DFT results

[GGA-PBEsol] hexagonal ordered RbAgSe0.5Te0.5 (space group P-6m2, no. 187), (10-10) in-plane biaxial strain of -2%: softest optical mode frequency at q = 0 (negative if unstable) = 39.39 cm^-1